First-principles data

We ran DFT-r2SCAN on the Mössbauer signal from 193Ir nuclei in BIr2Mg2 [Cmmm, no. 65] and found that its quadrupole splitting (Ir) is 3.78 mm/s, its field gradient Vzz (Ir) is 22.4 ×10²¹ V/m² and its field gradient's asymmetry (Ir) is 0.78.
We ran r2SCAN with HSE06 band edges on the Ti_Nb defect in tetragonal scheelite lutetium niobate (in the growth that favours it most) and found that its formation energy with Fermi level in mid gap is -0.03 eV.